Calculated properties

compound	case	method	remark	relative energy (perovskite = 0) [meV per formula unit]
RbNbO3 defect pyrochlore	stress-free	DFT (PBEsol)	not checked against measurements; the perovskite cell is probably only metastable; the defect-pyrochlore cell's phonons weren't tested	41.2